Compound  Space group  Method  Remark  Sizes of the largest moments within atomic spheres (Cr) [μB]
NdDyCr<sub>2</sub>O<sub>8</sub>  F222  hybrid DFT (HSE06)  4f moments left out  0.79